First-principles data

Crystal, Space group, Method, Remark, Result
sodium manganese palladium oxide (Na2Mn2PdO6), C2/m, r2SCAN+U, -, electron effective mass 2.70 m₀
francium thallium chloride (FrTlCl3), Fm-3m, HSE06, -, calculated bandgap energy 1.55 eV
KGe3TaO9, P-6c2, r2SCAN, -, in-plane (ab) hole effective mass 12 m₀; mh* along c 1.5 m₀
CuInZrTe2S, Cmcm, r2SCAN, -, centroid of the occupied S 3p PDOS (E_VBM = 0) -4.20 eV
Zn4Ga intermetallic, R-3m, r2SCAN, elastically unstable, mass density 7.31 g/cm3
Mg2Ir3PtSn4, P-4m2, r2SCAN, -, density of states at the Fermi energy including spin-orbit interaction 0.42 per eV per atom
NbPd6Ga, P4/mmm, r2SCAN, -, mean Bader effective charge QB of Nb 1.55 e; mean Bader effective charge QB of Pd -0.36 e; mean Bader effective charge QB of Ga 0.63 e
gold bismuth phosphide (Au2BiP2), Cmcm, r2SCAN, -, DOS at EF 0.36 per eV per atom